pristine W(110), MoCl5 adsorbed on a full inhibitor layer of (dimethylamino)dimethyl(3,3,3-trifluoropropyl)silane (bound by SiMe2(C2H4CF3)(NMe2) → SiC6H13NF3* + CH3*; 1.3 per nm²), less one molecule per cell,, 1.48 nm² surface unit cell, gas-phase pressure of 10 Pa; transition-state theory on r2SCAN+rVV10 (remark: not checked against measurements; with estimated vibrations); log10(equilibrium coverage) of the molecularly adsorbed species at 400 °C, as a fraction of sites and with reactions neglected: 0.0
clean CoSi2(111) surface with Si-Co-Si trilayer termination, reaction Hf(NMe2)4 → Hf(NMe2)3* + NMe2* (Hf(NMe2)4 = tetrakis(dimethylamido)hafnium) at a full inhibitor layer of butanethiol (bound by BuSH → C4H9S* + H*; 3.6 per nm²), 1.10 nm² surface unit cell, gas-phase pressure of 10 Pa; transition-state theory on r2SCAN+rVV10 (remark: not checked against measurements; a surface atom is drawn up, over an unknown barrier; from a constrained structure, not a true saddle; with estimated vibrations); base-10 logarithm of the Arrhenius A factor for reaction from the adsorbed precursor state in s⁻¹ at 250 °C: 7.4; log10 of the rate constant from the adsorbed state in s⁻¹ at 250 °C: -43.3
bare TiN(100), reaction Mo(cht)(CO)3 → Mo(cht)(CO)2* + CO* (and then CO leaves to the gas; Mo(cht)(CO)3 = tricarbonyl(cycloheptatriene)molybdenum) at a full inhibitor layer of ethanol (bound by EtOH → C2H5O* + ½ H2; 6.7 per nm²), 1.78 nm² cell; optB88-vdW//r2SCAN+rVV10 (remark: not checked against measurements); adsorbed-product state energy with respect to the isolated reactants: 1.15 eV; ΔEr for non-interacting reactants going to non-interacting products: 1.40 eV
pristine Rh(111), reaction C5H14NSi* → CH2* + C4H12NSi* at a full inhibitor layer of (dimethylamino)trimethylsilane (bound by SiMe3(NMe2) → SiC5H14N* + ½ H2; 2.0 per nm²), simulation cell cross-section 0.99 nm²; transition-state theory on rev-vdW-DF2//r2SCAN+rVV10 (remark: r2SCAN+rVV10 missed its lab check on layers' densities and losses; faster ways of decomposing weren't searched; its electronic state is in doubt; r2SCAN+rVV10's magnetism here may be an artefact; the product can fall back, so it assumes a further step that takes 1 s; the products may lie far above their lowest places; with estimated vibrations); log₁₀ of the net reaction rate per surface site (s⁻¹) at 150 °C, side reactions ignored: 4.9; log₁₀ of the net reaction rate per surface site (s⁻¹) at 250 °C, side reactions ignored: 3.8; log₁₀ of the net reaction rate per surface site (s⁻¹) at 350 °C, side reactions ignored: 3.1; log₁₀ of the net reaction rate per surface site (s⁻¹) at 450 °C, side reactions ignored: 2.6
amorphous WO3 with 4.1 OH per nm² (a model of tungsten's native oxide), reaction O-H* + MoCl5 → O-MoCl4* + HCl at a full inhibitor layer of ethanol (bound by EtOH + OH* → C2H5O* + H2O; 3.4 per nm²), 1.46 nm² cell, gas at 10 Pa; transition-state theory on rev-vdW-DF2//r2SCAN+rVV10 (remark: not checked against measurements; a surface atom is drawn up, over an unknown barrier; from a constrained structure, not a true saddle; one patch of a glass that a learned potential made; the products lie above the transition state; with estimated vibrations); Arrhenius activation energy of the reaction from the adsorbed state at 400 °C: 0.37 eV; log10 of the rate constant from the adsorbed state in s⁻¹ at 400 °C: 10.4; log10 of the reactive sticking probability at 400 °C: -1.6
amorphous SiO2 with 4.1 OH per nm², reaction O-[C10H23Si]* + HfCl4 → O-HfCl3* + [C10H23Si]Cl at a full inhibitor layer of (dimethylamino)dimethyl(octyl)silane (bound by SiMe2(nOct)(NMe2) + H* → SiC10H23* + C2H7N; 2.8 per nm²), 1.45 nm² cell; r2SCAN+rVV10 (remark: not checked against measurements; an unconfirmed saddle; one patch of a glass that a learned potential made; the slab has a lower form); ΔETS (vs. separated reactants): 1.56 eV; ΔE‡ (from the adsorbed state): 2.22 eV
clean (001) surface of C54-TiSi2, reaction C6H9* + H2 → hexyne + H* at a full inhibitor layer of 3-hexyne (bound by hexyne → C6H9* + H*; 2.6 per nm²), simulation cell cross-section 1.57 nm²; optB88-vdW//r2SCAN+rVV10 (remark: r2SCAN+rVV10 missed its lab check on layers' densities and losses; other bonds change too; the slab has a lower form); adsorbed-product state energy with respect to the isolated reactants: -0.28 eV; ΔEr for non-interacting reactants going to non-interacting products: 1.80 eV; energy required to desorb the gaseous product: 2.08 eV
pristine Ru(0001), reaction [C2H3O2]* + TiCl4 → Cl* + [C2H3O2]TiCl3* at a full inhibitor layer of acetic acid (bound by AcOH → C2H3O2* + ½ H2; 7.6 per nm²), less one molecule per cell,, 1.57 nm² surface unit cell, gas-phase pressure of 10 Pa; transition-state theory on rev-vdW-DF2//r2SCAN+rVV10 (remark: not checked against measurements; from a constrained structure, not a true saddle; with estimated vibrations); log10 of the rate constant from the adsorbed state in s⁻¹ at 250 °C: 7.0; log10 of the reverse rate constant in s⁻¹ at 250 °C: 0.0; log10(forward TOF / s⁻¹) at 250 °C, without the back reaction: -0.4
a-HfO2 with an OH site density of 6.7 sites/nm², H2O adsorbed on a full inhibitor layer of 1-octanethiol (bound by OctSH + OH* → C8H17S* + H2O; 4.2 per nm²), simulation cell cross-section 1.19 nm²; ωB97M-V//r2SCAN+rVV10 (remark: r2SCAN+rVV10 missed its lab check on layers' densities and losses; one patch of a glass that a learned potential made); molecular E_ads, negative for exothermic adsorption: -1.16 eV
pristine Ir(111), MoCl5 adsorbed on a full inhibitor layer of aniline (bound by aniline → aniline*; 1.3 per nm²), simulation cell cross-section 1.59 nm²; r2SCAN+rVV10; d_min(Cl_molecule–Ir_surface): 2.44 Å; d_min(Mo_molecule–Ir_surface): 2.32 Å; Δz of the precursor's Mo from the undisturbed layer's top heavy atom, positive above it: 0.3 Å; net Bader charge of the adsorbed molecule: -1.00 e
amorphous Si3N4, surface groups: 4.3 NH2/nm² + 4.3 NH/nm², bis(ethylcyclopentadienyl)ruthenium adsorbed on a full inhibitor layer of (3-aminopropyl)triethoxysilane (bound by APTES → SiC9H22NO3* + H*; 1.7 per nm²), less one molecule per cell,, simulation cell cross-section 1.16 nm²; transition-state theory on rev-vdW-DF2//r2SCAN+rVV10 (remark: not checked against measurements; one patch of a glass that a learned potential made; the slab has a lower form; with estimated vibrations); Arrhenius E_des for intact molecular desorption at 250 °C: 0.96 eV; log10 of the first-order rate constant for molecular desorption in s⁻¹ at 150 °C: 6.8; log10 of the first-order rate constant for molecular desorption in s⁻¹ at 250 °C: 9.0; log10 of the first-order rate constant for molecular desorption in s⁻¹ at 350 °C: 10.5
wurtzite CoO(0001) with 5.7 bridging OH per nm² (a model of cobalt's native oxide), reaction C6H11O* + H2 → C6H12O + H* at a full inhibitor layer of 3-hexyne (bound by hexyne + H* → C6H11*; 2.8 per nm²), 1.40 nm² cell, gas at 10 Pa; transition-state theory on rev-vdW-DF2//r2SCAN+rVV10 (remark: r2SCAN+rVV10 missed its lab check on layers' densities and losses; this method nearly closes the oxide's gap); Arrhenius activation energy of the reaction from the adsorbed state at 250 °C: 0.93 eV; log10 of the rate constant from the adsorbed state in s⁻¹ at 250 °C: -0.5; log10 of the reverse rate constant in s⁻¹ at 250 °C: 12.9; log10 of the reactive sticking probability at 250 °C: -12.0
distorted cubic TaN(100), bare, reaction SiMe2(NMe2)2 → SiMe2(NMe2)* + NMe2* (SiMe2(NMe2)2 = bis(dimethylamino)dimethylsilane), 1.54 nm² surface unit cell, gas-phase pressure of 10 Pa; transition-state theory on rev-vdW-DF2//r2SCAN+rVV10 (remark: this method missed its lab check on sticking probabilities; a structure isn't fully relaxed; its electronic state is in doubt; the ideal slab's distortion is peculiar to this cell; the product can fall back, so it assumes a further step that takes 1 s); log₁₀ of the net reaction rate per surface site (s⁻¹) at 150 °C, side reactions ignored: 0.8; log₁₀ of the net reaction rate per surface site (s⁻¹) at 250 °C, side reactions ignored: 0.9; log₁₀ of the net reaction rate per surface site (s⁻¹) at 350 °C, side reactions ignored: -1.1; log₁₀ of the net reaction rate per surface site (s⁻¹) at 450 °C, side reactions ignored: -3.2
Si0.5Ge0.5(100)-(2×1), with one Cl on each dimer atom versus amorphous SiO2 with 4.1 OH per nm², initial uptake of SiCl4 with no inhibitor, precursor at 10 Pa; transition-state theory on rev-vdW-DF2//r2SCAN+rVV10 (no better than guessing on published processes) (remark: this method missed its lab check on sticking probabilities; first steps on ideal surfaces, not a film's selectivity; one patch of a glass that a learned potential made; the limits are for a further step that takes 1 s or no time; the reference surface relaxed to a lower form; the slab has a lower form; this approach missed its lab check on selectivity); log10[r_uptake(Cl-terminated SiGe)/r_uptake(SiO2)] at 400 °C (lower bound): -17.9; log10[r_uptake(Cl-terminated SiGe)/r_uptake(SiO2)] at 500 °C (lower bound): -17.2; log10[r_uptake(Cl-terminated SiGe)/r_uptake(SiO2)] at 600 °C (lower bound): -16.6; upper bound on log₁₀[r_uptake(Cl-terminated SiGe)/r_uptake(SiO2)] at T = 400 °C: -14.1; upper bound on log₁₀[r_uptake(Cl-terminated SiGe)/r_uptake(SiO2)] at T = 500 °C: -12.1; upper bound on log₁₀[r_uptake(Cl-terminated SiGe)/r_uptake(SiO2)] at T = 600 °C: -10.6
a-Al2O3 with an OH site density of 7.2 sites/nm², reaction MoF6 → MoF5* + F* at a full inhibitor layer of butylphosphonic acid (bound by BuPO3H2 + OH* → PC4H10O3* + H2O; 5.4 per nm²), 1.11 nm² surface unit cell, gas-phase pressure of 10 Pa; transition-state theory on HSE06-D3(BJ)//r2SCAN+rVV10 (remark: not checked against measurements; from a constrained structure, not a true saddle; one patch of a glass that a learned potential made; the final products' energy is unknown; the reference layer relaxed to a lower form; the slab has a lower form; with estimated vibrations); log₁₀ of the net reaction rate per surface site (s⁻¹) at 250 °C, side reactions ignored: -55.7; log₁₀ of the net reaction rate per surface site (s⁻¹) at 400 °C, side reactions ignored: -43.6; log₁₀ of the net reaction rate per surface site (s⁻¹) at 550 °C, side reactions ignored: -35.9
clean NiSi(010) (Pnma setting, b the shortest axis), reaction HfCp(NMe2)3 → Hf(NMe2)3* + C5H5* (with further changes of bonds; HfCp(NMe2)3 = (cyclopentadienyl)tris(dimethylamido)hafnium), 1.13 nm² surface unit cell, gas-phase pressure of 10 Pa; transition-state theory on r2SCAN+rVV10 (remark: this method missed its lab check on sticking probabilities; a lower path may exist; crowded by its periodic images; other bonds change too; the product can fall back, so it assumes a further step that takes 1 s; the slab has a lower form; with estimated vibrations); log₁₀ of the net reaction rate per surface site (s⁻¹) at 150 °C, side reactions ignored: -7.3; log₁₀ of the net reaction rate per surface site (s⁻¹) at 250 °C, side reactions ignored: -3.8; log₁₀ of the net reaction rate per surface site (s⁻¹) at 350 °C, side reactions ignored: -2.4; log₁₀ of the net reaction rate per surface site (s⁻¹) at 450 °C, side reactions ignored: -4.6